Simulation summary

DFT-PBEsol run on KRbCd2Ir2Cl12 [No. 5] finished: energy of mixing from RbCdIrCl6 and KCdIrCl6 in the P312 structure = 1.113 meV/atom